{"formula": "Ge2S3", "sg": "Pnma", "case": "holes in the valence band", "xc": "HSE06 + SOC", "Seebeck coefficient at 900 K (doping 1e+18 per cm³) [μV/K]": 350, "Seebeck coefficient at 900 K (doping 1e+19 per cm³) [μV/K]": 449, "Seebeck coefficient at 900 K (doping 1e+20 per cm³) [μV/K]": 260, "Seebeck coefficient at 900 K (doping 1e+21 per cm³) [μV/K]": 85}